{"formula": "WMoS2Se2", "sg": "P-6m2, hexagonal", "case": "+3% (0001) biaxial strain", "xc": "r²SCAN+rVV10", "strain-induced change in total energy [meV/atom]": 26.81, "⟨σ_∥⟩ (tension positive) [GPa]": 7.153}